DFT results

Calculations on an In atom (bonded to 5 O and 1 H; to 5 O without the defect; 1.88 Å from the defect) at interstitial H (charge -1; as H on metal; nearest metals Zn at 1.6 Å, In at 1.9 Å, Zn at 2.9 Å, In at 3.1 Å and Ga at 3.2 Å) in a-InGaZnO4 model prepared by cooling at 270 K/ps with DFT (r2SCAN) (remark: not checked against measurements; a learned potential made the glass; usually not the lowest form at this charge; without the cell's charged background, about 0.2 eV higher per unit of positive charge; with the core hole its sign may differ) yield an initial-state In 1s binding-energy shift (relative to its element's mean in the defect-free film) of 0.04 eV and an initial-state In 1s binding-energy shift (relative to the same atom without the defect) of -0.34 eV.
Calculations on an In atom (bonded to 5 O; 3.55 Å from the defect) at an O vacancy holding one H (charge -1; as H on metal; the missing O was bonded to 3 In and 1 Zn; nearest metals Ga at 1.6 Å, In at 1.7 Å, In at 2.4 Å, Zn at 3.0 Å and In at 3.6 Å) in amorphous InGaZnO_x (In/Ga/Zn molar ratio 2/1/1) with DFT (r2SCAN) (remark: not checked against measurements; a learned potential made the glass; metals trap two of the electrons, and in HSE06 such forms are almost never as stable as charge +1; without the cell's charged background, about 0.2 eV higher per unit of positive charge; with the core hole its sign may differ) yield an initial-state In 1s binding-energy shift (relative to its element's mean in the defect-free film) of 0.31 eV and an initial-state In 1s binding-energy shift (relative to the same atom without the defect) of 0.00 eV.
With DFT (r2SCAN), we obtain for an In atom (bonded to 6 O; 2.82 Å from the defect) at interstitial H (charge -1; as H on metal; nearest metals In at 1.8 Å, In at 2.1 Å, In at 2.8 Å, In at 2.8 Å and In at 2.8 Å) in amorphous InGaZnO_x (In/Ga/Zn molar ratio 10/1/1) (remark: not checked against measurements; a learned potential made the glass; usually not the lowest form at this charge; without the cell's charged background, about 0.2 eV higher per unit of positive charge; with the core hole its sign may differ) an initial-state In 1s binding-energy shift (relative to its element's mean in the defect-free film) of -0.61 eV and an initial-state In 1s binding-energy shift (relative to the same atom without the defect) of -0.06 eV.
Calculations on an In atom (bonded to 6 O; 3.17 Å from the defect) at interstitial H (charge -1; as a hydroxyl; nearest metals In at 2.6 Å, In at 2.8 Å, Zn at 2.8 Å, In at 2.9 Å and Zn at 3.0 Å) in amorphous InGaZnO_x (In/Ga/Zn molar ratio 4/2/3) with DFT (r2SCAN) (remark: not checked against measurements; a learned potential made the glass; it may ionize in a larger cell; metals trap two of the electrons, and in HSE06 such forms are almost never as stable as charge +1; without the cell's charged background, about 0.2 eV higher per unit of positive charge; with the core hole its sign may differ) yield an initial-state In 1s binding-energy shift (relative to its element's mean in the defect-free film) of -0.80 eV and an initial-state In 1s binding-energy shift (relative to the same atom without the defect) of -0.49 eV.